Q: What does PBEsol give for a neutral La-site vacancy (VLa) (next to 3 P and 3 Te) in La8P3NTe4 [R-3m, #166] (cell size N_atoms = 32)?
A: The density of states within about 0.4 eV of the Fermi level is 0.350 states/eV per atom.

Q: What does PBEsol give for a substitutional Ag impurity at the Ir site (AgIr) (site 2 of 3) in La2Ir4NiGe3 [P-4m2, #115] (on 1 of 12 sublattice sites)?
A: The density of states within about 0.4 eV of the Fermi level is 0.683 states/eV per atom.

Task: estimate the HSE06 result for neutral antisite Cu on the In sublattice (CuIn) in Pd9CuIn2 [P4/mmm, #123] (cell size N_atoms = 24).
Answer: density of states within about 0.4 eV of the Fermi level 0.614 states/eV per atom

Task: estimate the optB86b-vdW result for Ti3Cu2In3 [P-62m].
Answer: density of states within about 0.4 eV of the Fermi level 0.830 states/eV per atom, spin polarisation near the Fermi level -5.82 % and largest spin moment on one atom 0.147 μB